DFT results

crystal, system, method, remark, A_iso(¹³⁹La) [MHz], anisotropic HF constant b of ¹³⁹La (defined by A∥ = a + 2b) [MHz]
hexagonal La2O3, "La-site Hf paired with a La vacancy, charge -3, spin 1/2, about C1 symmetry, nucleus: La with 7 O at 2.38 to 2.82 Å, with the most spin", PBEsol on HSE06 geometries, not fully relaxed; probably depends on the cell's size; the isotropic part lacks core polarization, 16.7, 7.26